Simulation summary

Calculations on Rb$_2$NiO$_2$ [I4/mmm] with DFT-r2SCAN yield a bulk modulus K of 29 GPa.
With DFT-r2SCAN, we obtain for NiBeAl [Pnma] a bulk modulus K of 155 GPa.
Calculations on ScTaB$_4$ [P6/mmm] with DFT-r2SCAN yield a bulk modulus K of 252 GPa.
With r2SCAN+rVV10, we obtain for TlC$_4$F [P1] a bulk modulus K of 79 GPa.
Calculations on Li$_2$MnO$_3$ [Immm] with DFT-r2SCAN yield a bulk modulus K of 134 GPa.
Calculations on W$_2$CoNiSi$_2$ [P2$_1$/m] with DFT-r2SCAN yield a bulk modulus K of 297 GPa.
With DFT-PBE, we obtain for W$_3$Ru$_4$SnB$_2$ [P4/mbm] a bulk modulus K of 270 GPa.
Calculations on RbUO$_3$Cl [P2$_1$/m] with r2SCAN+rVV10 yield a bulk modulus K of 31 GPa.